Computed values

## Si–O bond cleavage in Si(OH)2F-OSi(OH)3 (a cluster model of SiO2) by HF in aqueous solution, 4 further explicit waters, etchant at 1 mol/L, an alternative to the lowest path found, associative path
ωB97M-V/C-PCM//B3LYP-D4 results
remark: this method missed its lab check
Gibbs energy of activation at 25 °C taken as the largest increase from the reactants or any preceding minimum: 50.3 kJ/mol

## zinc-blende GaSb (space group F-43m), Ga on Sb's site, in its lowest form at each charge
r2SCAN results
remark: not checked against measurements
ΔV_rel (q = -2, E_F = E_V): -9.4 Å^3
relaxation volume of the defect with charge -2, electron chemical potential at the CBM: -54.6 Å^3
dΔE_f/dε for (001) in-plane biaxial strain (positive in tension), q = -2, ε_F = 0 at the VBM: 36 meV/%
slope of defect formation energy vs. tensile strain, uniaxial stress along [110], charge -2, Fermi level at the valence band edge: 18 meV/%

## bare AlN(10-10), C atom (in C2H6N; bonded to 3 H and N; C-N 1.42 Å) of reacted W(NtBu)2(NMe2)2 (split into C10H24N3W (on Al and N) and C2H6N (on Al)), coverage 0.59 per nm²
r²SCAN ΔSCF on r²SCAN+rVV10 geometries results
remark: not checked against measurements; other products may be lower
C 1s core-level shift relative to C bonded to 3 H and N in gas-phase W(NtBu)2(NMe2)2: -0.33 eV
initial-state part of the C 1s shift (relative to C bonded to 3 H and N in gaseous W(NtBu)2(NMe2)2): 0.98 eV
final-state (screening) part of the C 1s shift (relative to C bonded to 3 H and N in gaseous W(NtBu)2(NMe2)2): -1.31 eV

## clean (-111) face of ZrO2 in the monoclinic phase, S atom (bonded to H and C, and to Zr of the surface; donating an H bond to O) of intact adsorbed BuSH, coverage 0.75 per nm²
HSE06 ΔSCF on r²SCAN+rVV10 geometries results
remark: not checked against measurements; at best metastable, as a reacted form is lower
core-level S 2p3/2 binding-energy shift (relative to S bonded to H and C in gaseous BuSH): -0.68 eV

## HfO2 (space group Pca21), magnesium-vacancy pair (Mg_Hf–V_O), charge -1, spin 1/2, on the O site with 3 Hf at a mean 2.10 Å, about C1 symmetry, nucleus: Mg with 6 O at 2.10 to 2.47 Å, part of the defect, 3.95 Å from the atom with the most spin
DD-PBE0 on HSE06 geometries results
remark: the electron may be partly the host's own; the isotropic part lacks core polarization
²⁵Mg isotropic hyperfine coupling constant: -13.4 MHz
anisotropic ²⁵Mg hyperfine coupling constant b (A∥ = a + 2b): -0.92 MHz

## ZnO, palladium incorporated on the zinc sublattice, charge -1, spin 1/2, about Cs symmetry, nucleus: Zn with 4 O at 1.97 to 1.98 Å, 5.05 Å from the atom with the most spin
HSE06 results
eQV_zz/h (⁶⁷Zn): 1.27 MHz
η_Q: 0.23
N↑ − N↓ in the atom's Voronoi cell: 0.002 electrons
spin-up minus spin-down s occupation in the atom's PAW sphere: 0.001 electrons
p-projected spin magnetization within the atom's PAW sphere: 0.001 electrons

## the gas-phase protolysis InCl3 + CH3SH → In(CH3S)Cl2 + HCl
CCSD(T)//ωB97X-D3(BJ) results
enthalpy of reaction at 298 K: 15.3 kJ/mol

## alpha-quartz SiO2 (space group P3221), fluorine-tin pair (F_O–Sn_Si), net spin 0 μB at charge +1 and 1 μB at charge 0, in a metastable form at charge +1
r²SCAN + one-dimensional multiphonon theory with HSE06 coupling results
remark: it has rearranged away from the named sites; other routes probably dominate; such values missed their lab check badly, and real capture can be far faster
direct multiphonon electron capture cross-section at room temperature, charge state +1: 6e-19 cm²

## amorphous In-Ga-Zn oxide (In:Ga:Zn = 1:3:6), O atom (bonded to 1 Ga and 3 Zn; 3.25 Å from the defect) at interstitial H (charge -1; as a hydroxyl; nearest metals Ga at 2.5 Å, Zn at 2.7 Å, Ga at 2.8 Å, Zn at 2.9 Å and In at 2.9 Å)
LAK on r²SCAN geometries results
remark: such values missed their lab check; a learned potential made the glass; metals trap two of the electrons, and in HSE06 such forms are almost never as stable as charge +1; includes a lasting rearrangement of the glass
¹⁷O quadrupolar coupling constant C_Q: -2.78 MHz

## the reaction SiH3CH3* → CH3* + SiH3* on Ni/Si-terminated NiSi(111) precovered with 1.9 (EtCp) per nm², 1.54 nm² cell
harmonic transition-state theory on rev-vdW-DF2 results
remark: this method missed its lab check on clean surfaces' barriers; only an estimate, as no saddle converged
base-10 logarithm of the forward reaction rate constant in s⁻¹ at 200 °C: 1.9
base-10 logarithm of the forward reaction rate constant in s⁻¹ at 300 °C: 3.6
base-10 logarithm of the forward reaction rate constant in s⁻¹ at 400 °C: 4.8
log10 of the site-normalized backward rate constant in s⁻¹ at unit coverages, 300 °C: -6.4
common logarithm of the reaction probability per surface collision from the gas phase at 300 °C, layer blocking not included: -9.4

## structurally distorted (100)-oriented cubic TaN with a bare surface, C atom (bonded to 3 H and N; one of 3 alike) of intact adsorbed NMe3, coverage 0.65 per nm²
r²SCAN ΔSCF on r²SCAN+rVV10 geometries results
remark: not checked against measurements; the thin slab distorts; the surface is metastable, as it has a lower form; the slab is probably too thin, so it may be 0.4 eV off
initial-state part of the C 1s shift (relative to C bonded to 3 H and N in gaseous NMe3, after adding the adsorbate-free surface's work function): 1.26 eV

## gaseous Ni(PH2)Cl
PBE0-D3(BJ)//ωB97X-D3(BJ) results
remark: the singlet is spin-contaminated, so the true gap may be twice this
singlet–triplet gap (E_S − E_T): 27.8 kJ/mol

## CCCHCCF2 adsorbate on Al/Cu-terminated θ-phase CuAl2(101)
RPBE//rev-vdW-DF2 results
remark: the same calculation in rev-vdW-DF2 missed its lab check
ΔE_form with CH4, HF and H2 gases as the energy reference: 10.27 eV

## Rh (space group Fm-3m), free-standing (100) slab, 1.14 nm thick,, 6 atomic layers, with 6.9 Cl atoms/nm² adsorbed in an ordered layer on the top face, 300 K, current along [011], by projection on atomic spheres
r2SCAN results
remark: magnetic here, unlike the bulk, perhaps spuriously; functionals differ widely on its moments
fraction of the ballistic conductance carried by the adsorbed Cl atoms: 1.3 %
ballistic conductance projected onto layer 1 from the top, normalized to the total: 17.1 %
ballistic conductance projected onto layer 2 from the top, normalized to the total: 16.7 %
ballistic conductance projected onto layer 3 from the top, normalized to the total: 14.8 %
ballistic conductance projected onto layer 4 from the top, normalized to the total: 15.2 %
ballistic conductance projected onto layer 5 from the top, normalized to the total: 17.3 %

## amorphous indium zinc oxide with an atomic In:Zn ratio of 2:1, Zn atom (neighbours O at 1.91, 2.03 and 2.05 Å; H at 1.67 Å; nearest metal Zn at 2.84 Å; 1.67 Å from the defect) at interstitial H (charge -1; as H on metal; nearest metals Zn at 1.7 Å, In at 2.1 Å, In at 3.0 Å, Zn at 3.3 Å and In at 3.9 Å)
HSE06 ΔSCF on r²SCAN geometries results
remark: not checked against measurements; a learned potential made the glass; usually not the lowest form at this charge; without the cell's charged background, about 0.2 eV higher per unit of positive charge
ΔE_B(Zn 2p) with respect to the pristine-film Zn average: -0.06 eV

## amorphous indium zinc oxide with an atomic In:Zn ratio of 1:1, In atom (bonded to 5 O; 2.91 Å from the defect) at an O vacancy (charge 0; the missing O was bonded to 1 In and 3 Zn; nearest metals In at 1.9 Å, Zn at 2.0 Å, Zn at 2.3 Å, Zn at 2.4 Å and In at 2.9 Å)
r2SCAN results
remark: such values missed their lab check, which had only other elements; a learned potential made the glass; it may ionize in a larger cell
¹¹⁵In quadrupolar coupling constant C_Q: 293 MHz
asymmetry parameter η of the electric field gradient tensor: 0.21

## non-crystalline Ga2O3, O atom (bonded to 3 Ga; 2.92 Å from the defect) at an O vacancy (charge 0; the missing O was bonded to 3 Ga; nearest metals Ga at 1.7 Å, Ga at 1.7 Å, Ga at 2.1 Å, Ga at 3.1 Å and Ga at 3.2 Å)
r2SCAN results
remark: such values missed their lab check; a learned potential made the glass; the sign means little, as η is near 1
¹⁷O quadrupolar coupling constant C_Q: -5.18 MHz
asymmetry parameter η of the electric field gradient tensor: 0.98

## Si-N cleavage reaction in silicon nitride wet etching by aqueous H2F3⁻ (model cluster Si(NHSiH3)2(NH2)-NHSiH3), 3 further explicit waters, etchant at 1 mol/L, associative path
ωB97M-V/C-PCM//B3LYP-D4 results
remark: this method missed its lab check
ΔG(TS3, Si–N cleavage) vs. separated reactants at 25 °C: 14.1 kJ/mol
product-complex free energy at 25 °C, referenced to the free reactants: -56.9 kJ/mol

## O at an interstitial site in low-density amorphous InGaZnO4, ρ = 5.53 g cm⁻³, at a site where it rests at charge 0 as a peroxide ion, with O bonded to Zn at 2.00 Å, Ga at 2.05 Å, In at 2.38 Å, and O bonded to Zn at 1.97 Å, Zn at 2.11 Å
r2SCAN results
remark: a learned potential made the glass; not checked against measurements, and a related check on crystals missed; a single hole may be bound too weakly; one site in one model; includes a lasting rearrangement of the glass
transition level ε(0/1−) measured down from the CBM: 1.32 eV
transition level ε(1−/2−) measured down from the CBM: 0.57 eV
transition level ε(0/1−) measured from the VBM: 0.13 eV
transition level ε(1−/2−) measured from the VBM: 0.89 eV

## gaseous FeBr2(CO)2, name: dibromodicarbonyliron
CCSD(T)//ωB97X-D3(BJ) results
remark: not checked against measurements
vertical ionization energy: 8.87 eV

## clean CoSi2(111) with the surface stacking sequence Si/Co/Si, Cl atom (in Cl3Ta; bonded to Ta, and to Co and Si of the surface) of reacted TaCl5 (split into Cl3Ta (on Co and Si), Cl (on Si) and Cl (on Co and Si)), coverage 0.91 per nm²
PBEsol ΔSCF on r²SCAN+rVV10 geometries results
remark: not checked against measurements; other products may be lower
ΔE_B(Cl 2p3/2) + Φ(adsorbate-free surface), relative to the average over 5 Cl bonded to Ta in gaseous TaCl5: -1.32 eV

## surface-hydroxylated bixbyite-structured In2O3(111) bearing 3.4 bridge-bonded OH per nm², N atom (in C4H13N2Si; bonded to 2 C and Si) of the adsorbed product of the step O-H* + SiH(NMe2)3 → O-SiH(NMe2)2* + HNMe2, coverage 0.56 per nm²
r²SCAN+rVV10 results
remark: the product may have lower forms
bond length d(N-C): 1.45 Å
bond length d(N-Si): 1.70 Å
height relative to the topmost heavy atom of the surface before adsorption: 2.6 Å

## activated complex in the gas-phase protolytic reaction TaI5 + (CH3)2NNH2 → Ta(CH3N(CH3)NH)I4 + HI, singlet path, step 1 of 2
ωB97X-D3(BJ) results
tantalum–iodine distance for the bond that the reaction cleaves: 4.00 Å
tantalum-iodine bond order from Mayer analysis for the bond that the reaction breaks: 0.21
hydrogen–nitrogen distance for the bond that the reaction cleaves: 1.10 Å
hydrogen-nitrogen bond order from Mayer analysis for the bond that the reaction breaks: 0.68
Ta-N internuclear distance for the bond formed in going from reactants to products: 2.13 Å
Ta-N Mayer bond order (bond formed by the reaction): 1.11

## Mo2N (space group I41/amd), lithium interstitial migration
r2SCAN results
q_Bader(Li) at the transition state: 0.74 e
Li magnetic moment at the saddle point: 0 μ_B
V_rel (saddle point): 10.2 Å^3
closest Li-Mo contact in the saddle-point configuration: 2.24 Å
closest Li-N contact in the saddle-point configuration: 2.74 Å